| Formula | Symmetry | Case | Method | Theoretical Eg (direct) [eV] | experiment |
|---|---|---|---|---|---|
| Al2BaS4 | I422, No. 97 | - | r2SCANh | 4.885 | Al2BaS4 (cubic, Pa-3): band gap 4.1 eV |
| La2SeO5 | Aem2, No. 39 | under 8 GPa | HSE06 | 4.389 | - |
| CdZn2BeSe4 | P-42m, No. 111 | - | evGW0@r2SCAN | 2.764 | - |
| rhombohedral KNbO3 | R3m | +1% biaxial strain in the (11-20) plane | HSE12s | 4.936 | - |